{"compound": "La4RuZn2", "space_group": "C2/m", "method": "r2SCAN", "orbital-resolved DOS at EF for La 5d (eV⁻¹ per La atom)": 1.21, "orbital-resolved DOS at EF for La 4f (eV⁻¹ per La atom)": 0.12, "orbital-resolved DOS at EF for Ru 4d (eV⁻¹ per Ru atom)": 0.32, "orbital-resolved DOS at EF for Zn 3d (eV⁻¹ per Zn atom)": 0.015}
{"compound": "KSnPS4", "space_group": "#14", "experimental value": "KSnPS4 (phase not stated): density 3.011 g/cm³ (single crystal, 100 K, calculated from X-ray cell)", "method": "r2SCAN", "shear elastic modulus [GPa]": 8.0, "E [GPa]": 19.0, "lateral contraction ratio ν": 0.20, "mass density [g/cc]": 2.80, "B [GPa]": 9.5, "A^U": 1.6}